Computed values

hybrid DFT (HSE06) gives B19′ TiPd (remark: doubtful: it includes the strain energy of another functional's geometry) an energy of formation of -0.60 eV per atom.
DFT (r2SCAN) gives ordered Zn$_{1.5}$Cd$_{0.5}$As$_2$O$_7$ (P1, No. 1) a mean distance from Cd to its 5 nearest neighbours of 2.278 Å.
DFT (PBEsol) predicts that a neutral vacancy on the tellurium sublattice (V$_{\mathrm{Te}}$) (site 2 of 2) in Cd$_3$S$_2$Te (Cm, No. 8) (36-atom supercell, referenced to the pure elements) has a defect formation energy of 2.13 eV.
r2SCAN0 predicts that neutral antisite antimony on the phosphorus sublattice (Sb$_{\mathrm{P}}$) (site 3 of 4) in Ga$_7$P$_4$Sb$_3$ (Cm, No. 8) (42-atom simulation cell) has a calculated widest gap near the Fermi level of 1.012 eV and a calculated gap between filled and empty levels of 1.012 eV.
DFT (r2SCAN) predicts that Cl substituting for Te in Li8N2Te (I41md) (1 in 4) (remark: doubtful: the result may have an error that comes from the set-up or the analysis) has a mean distance from the doped site to its 12 nearest neighbours of 2.974 Å.
optPBE-vdW gives the Sc-Rh-Zn-Sn compound Sc$_2$Rh$_4$ZnSn (R$\bar{3}$m, No. 166) a calculated band gap of 0.00 eV.
PET-OMat-S (machine-learned potential) gives neutral antisite indium on the gold sublattice (In$_{\mathrm{Au}}$) in Au-Cu-In compound AuCu$_2$In (I$\bar{4}$m2, No. 119) (36-atom supercell, referenced to the pure elements) a defect formation energy of 0.83 eV.
r2SCAN+SOC gives Nb5VW4 (P4/mmm) a density of states within about 0.2 eV of the Fermi level of 0.854 states/eV per atom.